We ran DFT-PBE on Si incorporated on the As sublattice (Si_As) (site 2 of 3) in rhombohedral Ga5P2As3 in R3m, rhombohedral (substituted fraction x = 1/12) (remark: doubtful: the moment doesn't fit the electron count, so bands are partly filled on this k-mesh) and found that its net spin magnetisation per cell is 0.526 Bohr magnetons and its highest spin moment of any atom is 0.050 Bohr magnetons.
We ran optB88-vdW on Mn incorporated on the Li sublattice (Mn_Li) in tetragonal lithium indate (substituted fraction x = 1/8) (remark: doubtful: the moment doesn't fit the electron count, so bands are partly filled on this k-mesh) and found that its net spin magnetisation per cell is 4.982 Bohr magnetons and its highest spin moment of any atom is 4.529 Bohr magnetons.
We ran DFT-PBE on a neutral vacancy on the Al sublattice (V_Al) (site 3 of 6) in trigonal Al3AsSb2 in P3m1, trigonal (supercell of 48 atoms) (remark: doubtful: the moment doesn't fit the electron count, so bands are partly filled on this k-mesh) and found that its net spin magnetisation per cell is 0.778 Bohr magnetons and its highest spin moment of any atom is 0.166 Bohr magnetons.
We ran DFT-PBE on Pb substituting for Al in GaAlO3 in R-3 (1 in 8) and found that its net spin magnetisation per cell is 0.926 Bohr magnetons and its highest spin moment of any atom is 0.125 Bohr magnetons.